Compound  Space group  Case  Functional  Magnetic moment per atom [μB per atom]
Fe3 Ni2 Pt1  -  (110) thin film, about 7 Å thick (on the ordered crystal's own axes), with W for the outermost Fe  GGA-PBEsol  0.42
NiRe2O8  P-3m1  sheet, 2 layers  HISS  0.18
Fe3 Ge2  R-3m  (10-11) surface, 4.2 Å film  r²SCAN  1.55
GdPdBi  F-43m  (110) surface, 4.7 Å film  PBEsol+SOC  2.31
C2 Mn2 Sr1  I4/mmm  (100) surface, 5.3 Å film  GGA-PBEsol  0.48
B1 NpSe  -  (001) surface, 11.4 Å film  LDA  2.09
L10 NiMn  P4/mmm  -  r2SCAN+rVV10  2.39
CrBO4  I-4  (100) surface, 4.6 Å film  MS1  0.17